{"compound": "Cl-atom loss on electron ionization of gaseous AsClBr (products: AsBr⁺ + Cl + 2 e⁻)", "method": "B2GP-PLYP-D3(BJ)//ωB97X-D3(BJ)", "remark": "not checked against measurements", "E_th (thermochemical, 0 K) [eV]": 11.77}
{"compound": "gas-phase dissociative electron attachment e⁻ + StBu → (CH3)2CS + CH3⁻", "system": "parent molecule: tert-butanethiyl radical", "method": "B2GP-PLYP-D3(BJ)//ωB97X-D3(BJ)", "remark": "not checked against measurements", "E_th (thermochemical, 0 K) [eV]": 1.34}
{"compound": "ion-pair production in the gas phase (e + HfHF → HfH⁺ + F⁻ + e)", "method": "PBE0-D3(BJ)//ωB97X-D3(BJ)", "remark": "not checked against measurements", "E_th (thermochemical, 0 K) [eV]": 10.27}
{"compound": "gas-phase electron-impact dissociative ionization CF2ClI + e⁻ → I⁺ + CF2Cl + 2e⁻", "method": "r2SCAN-D4//ωB97X-D3(BJ)", "E_th (thermochemical, 0 K) [eV]": 12.33}
{"compound": "the gas-phase dissociative electron attachment e⁻ + InCl(NH2)2 → InCl(NH2) + NH2⁻", "method": "PBE0-D3(BJ)//ωB97X-D3(BJ)", "remark": "not checked against measurements", "E_th (thermochemical, 0 K) [eV]": 2.31}
{"compound": "the gas-phase dissociative ionization e⁻ + SI → S⁺ + I + 2 e⁻", "method": "PBE0-D3(BJ)//ωB97X-D3(BJ)", "remark": "not checked against measurements", "E_th (thermochemical, 0 K) [eV]": 12.74}
{"compound": "ion-pair production in the gas phase (e + GeF3(NH2) → GeF2(NH2)⁺ + F⁻ + e)", "method": "ωB97M-V//ωB97X-D3(BJ)", "remark": "not checked against measurements", "E_th (thermochemical, 0 K) [eV]": 10.46}
{"compound": "dissociative attachment process e + GeCl2Br → Cl + GeClBr⁻ in the gas phase", "method": "r2SCAN-D4//ωB97X-D3(BJ)", "remark": "not checked against measurements", "E_th (thermochemical, 0 K) [eV]": 0.56}
{"compound": "gas-phase dissociative electron attachment e⁻ + InMe2(SiCl3) → InMe(SiCl3)⁻ + CH3", "method": "r2SCAN-D4//ωB97X-D3(BJ)", "remark": "not checked against measurements", "E_th (thermochemical, 0 K) [eV]": 0.04}
{"compound": "C2H⁺ + C2H + 2e⁻ channel in electron ionization of gaseous C4H2", "system": "parent molecule: butadiyne", "method": "ωB97M-V//ωB97X-D3(BJ)", "E_th (thermochemical, 0 K) [eV]": 18.65}
{"compound": "the gas-phase dissociative electron attachment e⁻ + C2F3Br → C2F3⁻ + Br", "system": "parent molecule: bromotrifluoroethylene", "method": "CCSD(T)//ωB97X-D3(BJ)", "remark": "not checked against measurements", "E_th (thermochemical, 0 K) [eV]": 1.08}
{"compound": "fragmentation of a free TeH molecule into Te⁺ + H⁻ by inelastic electron scattering", "method": "PBE0-D3(BJ)//ωB97X-D3(BJ)", "remark": "not checked against measurements", "E_th (thermochemical, 0 K) [eV]": 11.12}
{"compound": "ion-pair production in the gas phase (e + SbClBr → SbCl⁺ + Br⁻ + e)", "method": "CCSD(T)//ωB97X-D3(BJ)", "remark": "not checked against measurements", "E_th (thermochemical, 0 K) [eV]": 7.72}
{"compound": "dissociative attachment process e + TaClBr → Cl + TaBr⁻ in the gas phase", "method": "B2GP-PLYP-D3(BJ)//ωB97X-D3(BJ)", "remark": "not checked against measurements; includes a large, rough spin-orbit shift; a ground state's spin is unsure", "E_th (thermochemical, 0 K) [eV]": 3.88}
{"compound": "gas-phase dissociative electron attachment e⁻ + HfCp(OH)2 → HfCp(OH)⁻ + OH", "method": "r2SCAN-D4//ωB97X-D3(BJ)", "remark": "not checked against measurements", "E_th (thermochemical, 0 K) [eV]": 5.28}
{"compound": "Cl-atom loss on electron ionization of gaseous GaHFCl (products: GaHF⁺ + Cl + 2 e⁻)", "method": "r2SCAN-D4//ωB97X-D3(BJ)", "remark": "not checked against measurements", "E_th (thermochemical, 0 K) [eV]": 12.38}